Calculated properties

compound	method	result
CuI grown at 200 °C (anion share 0.77) with Na at a doping level of 10^18.5 cm⁻³	VASP (PBEsol with hybrid band edges)	log₁₀ of the hole density in cm⁻³ 18.66; acceptor level EA 0.150 eV; base-10 logarithm of the equilibrium solubility in cm⁻³ 15.68; dopant chemical potential relative to saturation 0.265 eV
ZnTe grown at 1000 °C (anion share 0.45) with As at a doping level of 10^19.25 cm⁻³	VASP (PBEsol with hybrid band edges)	log₁₀ of the hole density in cm⁻³ 19.24; log10 of the compensating charge density in cm⁻³ 17.35; dopant chemical potential relative to saturation -0.0334 eV
ZnTe grown at 450 °C (anion share 0.31) with P at a doping level of 10^17.65 cm⁻³	VASP (PBEsol)	log₁₀ of the hole density in cm⁻³ 17.56; acceptor level EA 0.0447 eV; dopant chemical potential relative to saturation -0.479 eV
zinc-doped InAs containing 47 mol% GaAs, with a dopant concentration of 10^20.11 cm⁻³, after growth in 10^−1 bar of hydrogen at 900 °C and anion share 0.65 followed by annealing at 400 °C	VASP (PBEsol with hybrid band edges)	log₁₀ of the hole density in cm⁻³ 19.89; acceptor level EA 0.0190 eV; dopant chemical potential relative to saturation -0.103 eV
SnS grown at 700 °C (anion share 0.9) with Tl at a doping level of 10^19.7 cm⁻³	VASP (PBEsol with hybrid band edges)	log₁₀ of the hole density in cm⁻³ 19.90; log10 of the compensating charge density in cm⁻³ 15.26; base-10 logarithm of the equilibrium solubility in cm⁻³ 20.65; dopant chemical potential relative to saturation -0.422 eV
aluminum-doped 4H-SiC with a doping concentration of 10^20.15 cm⁻³, grown at 2100 °C and anion share 1	VASP (PBEsol)	log₁₀ of the hole density in cm⁻³ 19.66; log10 of the compensating charge density in cm⁻³ 16.02; dopant chemical potential relative to saturation -0.472 eV
GaSb grown at 700 °C (anion share 0.92) with Be at a doping level of 10^20.54 cm⁻³	VASP (PBEsol)	log₁₀ of the hole density in cm⁻³ 20.54
InP grown at 1000 °C (anion share 0.4) with Zn at a doping level of 10^16.7 cm⁻³	VASP (PBEsol with hybrid band edges)	log₁₀ of the hole density in cm⁻³ 16.68; log10 of the compensating charge density in cm⁻³ 15; base-10 logarithm of the equilibrium solubility in cm⁻³ 19.62; dopant chemical potential relative to saturation -1.06 eV